Calculated properties

HSE06 on r2SCAN geometries predicts that a Ga atom (with a share of the trapped electrons; neighbours O at 1.89, 1.93 and 1.98 Å; nearest metal Zn at 2.56 Å; 1.68 Å from the defect) at an O vacancy (charge 0; the missing O was bonded to 1 In, 1 Ga and 2 Zn; nearest metals Zn at 1.7 Å, Zn at 1.7 Å, Ga at 1.7 Å, In at 2.4 Å and In at 3.4 Å) in a-InGaZnO4 cooled at a rate of 270 × 10¹² K/s (remark: such values missed their lab check; a learned potential made the glass; includes a lasting rearrangement of the glass) has a ⁷¹Ga C_Q of 34.3 MHz and a quadrupolar asymmetry parameter η_Q of 0.29.